Simulation summary

Crystal & Symmetry & Method & Lowest optical phonon at the zone centre (negative if imaginary) [cm⁻¹] \\
\hline
MoGeSi & C2/m & SevenNet-l3i5 (machine-learned potential) & 119.2 \\